Relaxed structures from a DFT study of Cr on Si's site at the 90° Shockley partial in Si (Fd-3m)

They can include metastable forms and reference structures, such as a clean host or a free molecule. Learned potentials proposed many of the starting structures, and made any amorphous part.

The defect in the dipole's cell (CrSi575, net moment 2 μB), relaxed in r2SCAN:
576
Lattice="18.8602 -18.9094 0.0129 21.0645 18.9094 -0.0214 0 0 15.3992" pbc="T T T"
Si 19.64 -16.152 0.018
Si 21.831 -15.357 0.016
Si 15.071 -12.997 0.014
Si 21.741 -13.002 0.009
Si 17.292 -12.202 0.016
Si 23.922 -12.161 0.013
Si 10.543 -9.865 0.014
Si 17.26 -9.837 0.012
Si 23.907 -9.818 0.005
Si 19.484 -9.05 0.003
Si 19.521 -6.69 0.011
Si 26.13 -6.698 0
Si 8.259 -5.884 0.01
Si 15.07 -5.896 0.005
Si 21.748 -5.9 0.008
Si 28.341 -5.931 0.022
Si 28.386 -3.586 0.03
Si 15.167 -3.529 0.003
Si 21.854 -3.541 0.008
Si 3.679 -2.759 0.02
Si 24.089 -2.752 0.001
Si 17.44 -2.749 0
Si 17.739 -0.401 0.012
Si 1.082 0.395 0.029
Si 19.979 0.4 -0.006
Si 20.26 2.749 0.006
Si 34.016 2.705 0.014
Si 7.34 2.79 0.001
Si 13.744 2.895 0.017
Si 29.333 3.431 0.046
Si 22.51 3.544 0.006
Si 36.225 3.548 0.005
Si 15.954 3.606 0.007
Si 29.361 5.828 0.022
Si 16.015 5.941 0.01
Si 22.617 5.903 0.004
Si 31.609 6.643 -0.001
Si 18.226 6.711 0.003
Si 24.862 6.678 0.007
Si 24.892 9.045 0.004
Si 11.644 9.062 -0.009
Si 18.248 9.057 0.005
Si 13.849 9.826 0.025
Si 20.455 9.849 -0.001
Si 27.127 9.827 0.015
Si 20.421 12.204 -0.003
Si 27.102 12.203 0.002
Si 16.02 12.941 -0.011
Si 22.63 12.994 -0.005
Si 22.536 15.353 -0.007
Si 18.104 16.134 -0.011
Si 3.348 -0.4 0.081
Si 7.63 0.427 0.071
Si 13.826 12.159 0.058
Si 30.599 -2.854 0.157
Si 13.349 0.613 0.263
Si 31.137 -0.61 0.661
Si 11.135 0.616 1.254
Si 33.34 -0.607 1.661
Si 11.72 -3.424 1.806
Si 10.578 2.868 1.76
Si 16.323 -16.148 1.942
Si 18.524 -15.346 1.943
Si 18.422 -12.99 1.937
Si 25.024 -12.96 1.923
Si 13.897 -12.255 1.938
Si 20.633 -12.211 1.933
Si 13.88 -9.862 1.923
Si 20.62 -9.862 1.893
Si 27.188 -9.819 1.907
Si 16.119 -9.062 1.931
Si 29.406 -9.096 1.926
Si 9.43 -9.042 1.943
Si 22.815 -9.039 1.933
Si 29.4 -6.776 1.933
Si 16.165 -6.686 1.942
Si 22.836 -6.688 1.931
Si 9.434 -6.637 1.93
Si 18.409 -5.9 1.93
Si 25.052 -5.907 1.925
Si 11.686 -5.824 1.869
Si 25.143 -3.555 1.928
Si 4.833 -3.536 1.949
Si 18.515 -3.534 1.935
Si 33.749 -2.897 1.928
Si 20.77 -2.75 1.93
Si 14.057 -2.7 1.908
Si 21.047 -0.398 1.913
Si 27.614 -0.428 1.884
Si 23.32 0.391 1.863
Si 37.709 0.401 1.915
Si 23.621 2.741 1.918
Si 4.076 2.757 1.934
Si 16.967 2.756 1.937
Si 32.733 3.385 1.93
Si 19.194 3.547 1.933
Si 25.915 3.49 1.915
Si 6.226 3.607 1.905
Si 12.712 3.73 1.921
Si 32.721 5.801 1.921
Si 19.297 5.902 1.929
Si 25.988 5.867 1.921
Si 12.735 6.037 1.931
Si 14.95 6.74 1.935
Si 21.521 6.697 1.928
Si 8.342 6.767 1.862
Si 28.266 9.028 1.938
Si 14.954 9.067 1.946
Si 21.555 9.057 1.927
Si 17.153 9.848 1.93
Si 23.78 9.845 1.926
Si 17.117 12.191 1.928
Si 23.755 12.21 1.924
Si 19.309 12.988 1.923
Si 25.978 13.007 1.927
Si 19.211 15.339 1.915
Si 21.396 16.142 1.916
Si 21.081 18.501 1.926
Si 31.593 -6.011 2.021
Si 27.359 -2.785 1.957
Si 7.057 -2.707 1.956
Si 14.53 -0.372 2.01
Si 4.479 0.411 2.001
Si 16.748 0.402 1.961
Si 30.384 2.646 2.031
Si 28.251 6.628 1.96
Si 31.575 -3.687 2.09
Si 6.792 -0.341 2.107
Si 29.81 0.339 2.323
Si 11.234 -0.342 3.462
Si 34.25 0.333 3.678
Si 9.468 3.683 3.695
Si 26.09 -9.07 3.839
Si 12.776 -9.031 3.847
Si 12.791 -6.631 3.825
Si 24.086 -2.748 3.848
Si 10.659 -2.649 3.754
Si 24.301 -0.396 3.824
Si 36.564 -0.418 3.784
Si 1.103 0.404 3.846
Si 26.517 0.374 3.776
Si 33.983 2.699 3.829
Si 13.685 2.783 3.828
Si 22.524 3.54 3.845
Si 36.207 3.524 3.836
Si 22.629 5.904 3.847
Si 9.45 6.008 3.764
Si 24.876 6.682 3.844
Si 24.909 9.059 3.846
Si 20.412 12.194 3.848
Si 27.146 12.251 3.847
Si 22.62 12.984 3.846
Si 22.518 15.34 3.841
Si 18.108 16.145 3.838
Si 19.647 -16.146 3.869
Si 21.834 -15.345 3.87
Si 15.059 -13.021 3.859
Si 21.735 -12.995 3.863
Si 17.285 -12.227 3.862
Si 23.926 -12.195 3.858
Si 10.547 -9.871 3.863
Si 17.207 -9.869 3.858
Si 23.891 -9.853 3.855
Cr 19.483 -9.051 3.86
Si 26.092 -6.742 3.85
Si 19.537 -6.634 3.855
Si 28.307 -6.04 3.854
Si 15.053 -5.87 3.864
Si 21.763 -5.883 3.856
Si 8.322 -5.804 3.864
Si 28.331 -3.733 3.864
Si 34.817 -3.611 3.88
Si 15.127 -3.492 3.869
Si 21.862 -3.531 3.852
Si 8.31 -3.389 3.854
Si 3.654 -2.768 3.864
Si 17.421 -2.744 3.867
Si 3.334 -0.407 3.87
Si 17.724 -0.393 3.922
Si 13.431 0.426 3.901
Si 19.996 0.397 3.872
Si 20.273 2.749 3.855
Si 26.988 2.701 3.877
Si 7.295 2.892 3.857
Si 15.902 3.555 3.857
Si 29.357 5.821 3.916
Si 15.992 5.907 3.859
Si 31.609 6.634 3.855
Si 18.208 6.689 3.853
Si 11.642 6.773 3.852
Si 18.237 9.039 3.85
Si 11.639 9.093 3.859
Si 13.856 9.816 3.878
Si 20.445 9.838 3.852
Si 27.149 9.859 3.855
Si 13.841 12.139 3.91
Si 16.019 12.956 3.862
Si 30.465 -2.871 4.025
Si 29.325 3.422 3.979
Si 7.703 0.602 4.123
Si 29.909 -0.619 4.53
Si 9.907 0.607 5.124
Si 27.695 -0.614 5.522
Si 10.445 2.851 5.628
Si 11.71 -3.434 5.739
Si 33.413 -0.432 5.714
Si 37.696 0.393 5.704
Si 8.356 6.748 5.714
Si 21.102 18.509 5.742
Si 16.298 -16.158 5.787
Si 18.507 -15.359 5.793
Si 18.412 -13 5.792
Si 25.023 -12.945 5.796
Si 13.941 -12.207 5.784
Si 20.625 -12.225 5.795
Si 20.608 -9.877 5.829
Si 13.904 -9.83 5.777
Si 27.195 -9.828 5.76
Si 22.802 -9.057 5.78
Si 29.4 -9.065 5.794
Si 9.428 -9.048 5.79
Si 16.139 -9.048 5.789
Si 16.18 -6.681 5.777
Si 22.817 -6.711 5.782
Si 29.397 -6.743 5.802
Si 9.433 -6.647 5.786
Si 31.601 -6.001 5.843
Si 18.421 -5.899 5.787
Si 25.028 -5.942 5.776
Si 11.68 -5.832 5.763
Si 4.818 -3.553 5.78
Si 25.091 -3.606 5.778
Si 18.53 -3.538 5.785
Si 27.3 -2.896 5.769
Si 33.704 -2.795 5.784
Si 7.027 -2.71 5.771
Si 14.018 -2.695 5.818
Si 20.783 -2.75 5.779
Si 21.065 -0.4 5.791
Si 4.318 0.405 5.822
Si 16.589 0.408 5.845
Si 23.304 0.404 5.772
Si 4.08 2.769 5.784
Si 16.955 2.75 5.784
Si 23.601 2.754 5.781
Si 19.19 3.54 5.776
Si 25.875 3.527 5.781
Si 32.858 3.506 5.787
Si 6.236 3.629 5.801
Si 12.658 3.584 5.754
Si 12.703 5.929 5.762
Si 19.295 5.899 5.777
Si 25.973 5.893 5.78
Si 32.784 5.88 5.775
Si 14.915 6.696 5.784
Si 21.523 6.688 5.773
Si 28.229 6.664 5.81
Si 14.937 9.036 5.799
Si 21.555 9.048 5.773
Si 28.257 9.049 5.787
Si 17.144 9.817 5.777
Si 23.78 9.833 5.772
Si 17.12 12.158 5.773
Si 23.75 12.198 5.768
Si 19.305 12.987 5.771
Si 25.971 12.992 5.77
Si 19.215 15.344 5.766
Si 21.403 16.146 5.767
Si 31.579 -3.679 5.897
Si 6.527 -0.375 5.883
Si 14.266 -0.334 5.947
Si 30.635 2.678 5.889
Si 31.23 0.37 6.176
Si 9.814 -0.373 7.309
Si 26.777 0.331 7.538
Si 10.408 -2.681 7.596
Si 24.454 -0.41 7.64
Si 34.517 0.371 7.602
Si 9.464 3.676 7.587
Si 9.441 5.998 7.641
Si 19.64 -16.152 7.719
Si 21.831 -15.358 7.723
Si 15.071 -12.997 7.715
Si 21.742 -13.004 7.72
Si 17.292 -12.203 7.717
Si 23.922 -12.161 7.711
Si 10.543 -9.865 7.719
Si 17.261 -9.838 7.713
Si 23.906 -9.818 7.71
Si 12.777 -9.052 7.702
Si 19.485 -9.05 7.721
Si 26.112 -9.037 7.687
Si 12.813 -6.666 7.675
Si 19.521 -6.69 7.711
Si 26.129 -6.698 7.701
Si 8.259 -5.884 7.71
Si 15.07 -5.896 7.704
Si 21.748 -5.9 7.708
Si 28.341 -5.931 7.723
Si 28.386 -3.586 7.731
Si 34.808 -3.633 7.685
Si 8.185 -3.511 7.698
Si 15.168 -3.529 7.704
Si 21.854 -3.541 7.709
Si 3.679 -2.759 7.72
Si 24.089 -2.752 7.7
Si 17.44 -2.75 7.709
Si 17.739 -0.401 7.714
Si 36.726 -0.412 7.663
Si 1.082 0.394 7.73
Si 19.978 0.4 7.695
Si 20.26 2.749 7.706
Si 27.025 2.692 7.667
Si 34.016 2.705 7.714
Si 7.34 2.79 7.701
Si 13.744 2.895 7.716
Si 29.333 3.431 7.746
Si 22.51 3.544 7.706
Si 36.225 3.548 7.705
Si 15.954 3.606 7.706
Si 29.362 5.828 7.721
Si 16.015 5.941 7.709
Si 22.617 5.903 7.704
Si 31.609 6.643 7.699
Si 11.646 6.74 7.683
Si 18.226 6.711 7.703
Si 24.862 6.678 7.707
Si 24.892 9.045 7.703
Si 11.644 9.062 7.69
Si 18.248 9.057 7.704
Si 13.849 9.826 7.725
Si 20.455 9.849 7.698
Si 27.127 9.827 7.714
Si 20.421 12.204 7.696
Si 27.102 12.203 7.701
Si 16.02 12.941 7.689
Si 22.63 12.994 7.695
Si 22.536 15.353 7.692
Si 18.104 16.133 7.689
Si 3.348 -0.4 7.781
Si 7.629 0.427 7.771
Si 13.826 12.159 7.757
Si 30.599 -2.854 7.857
Si 13.349 0.613 7.963
Si 31.136 -0.61 8.361
Si 11.135 0.616 8.954
Si 33.34 -0.606 9.362
Si 11.719 -3.424 9.506
Si 10.579 2.868 9.459
Si 16.324 -16.146 9.642
Si 18.525 -15.346 9.644
Si 18.423 -12.989 9.639
Si 25.023 -12.959 9.622
Si 13.896 -12.255 9.638
Si 20.63 -12.198 9.636
Si 13.891 -9.862 9.63
Si 20.597 -9.842 9.64
Si 27.189 -9.82 9.609
Si 16.131 -9.063 9.639
Si 29.407 -9.095 9.627
Si 9.427 -9.042 9.644
Si 22.805 -9.041 9.633
Si 29.401 -6.776 9.633
Si 16.167 -6.686 9.64
Si 22.835 -6.69 9.632
Si 9.434 -6.637 9.63
Si 18.414 -5.906 9.636
Si 25.051 -5.909 9.625
Si 11.686 -5.823 9.569
Si 25.141 -3.557 9.627
Si 4.833 -3.536 9.648
Si 18.518 -3.542 9.64
Si 33.749 -2.896 9.628
Si 20.77 -2.75 9.63
Si 14.057 -2.7 9.608
Si 21.047 -0.399 9.613
Si 27.612 -0.429 9.584
Si 23.319 0.39 9.563
Si 37.709 0.402 9.614
Si 23.621 2.74 9.618
Si 4.077 2.755 9.637
Si 16.967 2.758 9.637
Si 32.733 3.385 9.631
Si 19.194 3.547 9.633
Si 25.915 3.489 9.615
Si 6.226 3.607 9.605
Si 12.712 3.73 9.621
Si 32.72 5.8 9.621
Si 19.297 5.902 9.629
Si 25.988 5.867 9.621
Si 12.735 6.037 9.63
Si 14.95 6.74 9.634
Si 21.521 6.698 9.628
Si 8.342 6.767 9.562
Si 28.264 9.028 9.638
Si 14.954 9.067 9.645
Si 21.554 9.057 9.626
Si 17.153 9.848 9.629
Si 23.779 9.845 9.625
Si 17.117 12.191 9.627
Si 23.754 12.21 9.623
Si 19.309 12.988 9.622
Si 25.978 13.007 9.626
Si 19.211 15.338 9.614
Si 21.396 16.142 9.616
Si 21.081 18.501 9.626
Si 31.594 -6.011 9.721
Si 27.358 -2.786 9.657
Si 7.057 -2.708 9.656
Si 14.53 -0.372 9.709
Si 4.48 0.409 9.702
Si 16.747 0.405 9.662
Si 30.384 2.645 9.731
Si 28.25 6.628 9.66
Si 31.575 -3.686 9.79
Si 6.793 -0.341 9.807
Si 29.809 0.338 10.022
Si 11.234 -0.341 11.162
Si 34.252 0.336 11.378
Si 9.469 3.683 11.395
Si 26.089 -9.069 11.539
Si 12.774 -9.032 11.546
Si 26.093 -6.742 11.55
Si 12.792 -6.632 11.524
Si 24.076 -2.759 11.548
Si 10.658 -2.648 11.453
Si 24.295 -0.404 11.524
Si 36.565 -0.417 11.484
Si 1.103 0.403 11.546
Si 26.513 0.37 11.475
Si 33.986 2.703 11.528
Si 13.685 2.784 11.527
Si 22.524 3.54 11.544
Si 36.21 3.531 11.536
Si 22.628 5.904 11.547
Si 9.45 6.008 11.464
Si 24.875 6.682 11.543
Si 24.908 9.059 11.545
Si 20.412 12.194 11.548
Si 27.145 12.251 11.546
Si 22.619 12.984 11.546
Si 22.518 15.34 11.541
Si 18.108 16.145 11.538
Si 19.647 -16.147 11.569
Si 21.833 -15.344 11.57
Si 15.064 -13.011 11.558
Si 21.734 -12.993 11.563
Si 17.288 -12.214 11.561
Si 23.925 -12.194 11.557
Si 10.545 -9.872 11.563
Si 23.889 -9.851 11.555
Si 17.261 -9.849 11.559
Si 19.485 -9.059 11.558
Si 19.521 -6.699 11.556
Si 28.308 -6.04 11.554
Si 15.055 -5.87 11.563
Si 21.745 -5.904 11.555
Si 8.321 -5.804 11.564
Si 28.331 -3.733 11.563
Si 34.817 -3.611 11.58
Si 15.128 -3.493 11.569
Si 21.849 -3.549 11.551
Si 8.31 -3.39 11.554
Si 3.654 -2.77 11.564
Si 17.421 -2.741 11.566
Si 3.334 -0.41 11.57
Si 17.724 -0.391 11.621
Si 13.43 0.426 11.601
Si 19.996 0.398 11.572
Si 20.273 2.749 11.554
Si 26.985 2.698 11.576
Si 7.296 2.893 11.556
Si 15.901 3.556 11.557
Si 29.355 5.82 11.615
Si 15.992 5.908 11.559
Si 31.607 6.633 11.554
Si 18.208 6.689 11.552
Si 11.643 6.773 11.552
Si 18.237 9.039 11.55
Si 11.641 9.093 11.558
Si 13.858 9.817 11.578
Si 20.445 9.838 11.551
Si 27.147 9.859 11.554
Si 13.842 12.139 11.61
Si 16.019 12.956 11.562
Si 30.465 -2.87 11.725
Si 29.323 3.421 11.679
Si 7.704 0.602 11.823
Si 29.908 -0.619 12.23
Si 9.907 0.607 12.824
Si 27.694 -0.615 13.222
Si 10.446 2.851 13.328
Si 11.709 -3.434 13.438
Si 33.414 -0.431 13.413
Si 37.696 0.394 13.404
Si 8.356 6.748 13.414
Si 21.102 18.508 13.442
Si 16.299 -16.156 13.486
Si 18.507 -15.358 13.492
Si 18.412 -12.999 13.489
Si 25.022 -12.944 13.496
Si 13.939 -12.207 13.483
Si 20.621 -12.209 13.489
Si 20.586 -9.852 13.481
Si 13.912 -9.831 13.469
Si 27.197 -9.829 13.457
Si 22.794 -9.059 13.481
Si 29.402 -9.065 13.493
Si 9.425 -9.048 13.487
Si 16.148 -9.049 13.481
Si 16.181 -6.681 13.478
Si 22.817 -6.713 13.481
Si 29.398 -6.743 13.501
Si 9.433 -6.647 13.485
Si 31.602 -6.001 13.543
Si 18.426 -5.904 13.481
Si 25.028 -5.943 13.475
Si 11.68 -5.831 13.462
Si 4.818 -3.553 13.48
Si 25.089 -3.608 13.478
Si 18.532 -3.545 13.478
Si 27.299 -2.897 13.468
Si 33.704 -2.794 13.483
Si 7.027 -2.711 13.47
Si 14.017 -2.694 13.517
Si 20.783 -2.75 13.479
Si 21.065 -0.4 13.49
Si 4.319 0.403 13.521
Si 16.588 0.41 13.543
Si 23.304 0.404 13.471
Si 4.081 2.767 13.48
Si 16.954 2.752 13.483
Si 23.6 2.753 13.48
Si 19.19 3.54 13.476
Si 25.874 3.527 13.48
Si 32.858 3.507 13.486
Si 6.236 3.629 13.5
Si 12.659 3.584 13.454
Si 12.703 5.929 13.462
Si 19.295 5.899 13.476
Si 25.972 5.893 13.479
Si 32.783 5.88 13.474
Si 14.915 6.696 13.485
Si 21.523 6.688 13.473
Si 28.228 6.663 13.509
Si 14.937 9.036 13.499
Si 21.554 9.049 13.473
Si 28.255 9.049 13.486
Si 17.144 9.816 13.476
Si 23.78 9.833 13.472
Si 17.12 12.158 13.472
Si 23.75 12.198 13.468
Si 19.305 12.987 13.471
Si 25.971 12.992 13.47
Si 19.215 15.344 13.465
Si 21.403 16.145 13.466
Si 31.579 -3.679 13.597
Si 6.527 -0.376 13.583
Si 14.266 -0.333 13.646
Si 30.635 2.678 13.588
Si 31.23 0.37 13.875
Si 9.814 -0.373 15.009
Si 26.777 0.331 15.238
Si 10.408 -2.681 15.296
Si 24.454 -0.41 15.339
Si 34.517 0.371 15.301
Si 9.464 3.676 15.287
Si 9.441 5.998 15.341
Si 12.776 -9.052 15.392
Si 26.113 -9.037 15.383
Si 12.813 -6.666 15.373
Si 34.808 -3.633 15.384
Si 8.185 -3.511 15.398
Si 36.725 -0.412 15.362
Si 27.025 2.692 15.366
Si 11.646 6.74 15.382
